First-principles data

According to ωB97M-V//ωB97X-D3(BJ), gaseous Zr(OMe)4(OMe2) (name: (dimethyl ether)tetramethoxozirconium) has a C 2p AO contribution to the excess-electron MO (fragmented anion) of 69 %, an O 2p AO contribution to the excess-electron MO (fragmented anion) of 25 % and an RMS radius of the excess-electron orbital in the fragmented anion of 1.5 Å.